Substitutional Cu in aluminium (space group Fm-3m, no. 225) was studied in r2SCAN meta-GGA, where its μ(Cu) equals 0 μB, its relaxation volume equals -5.8 Å3 and its minimum Cu-Al distance equals 2.78 Å.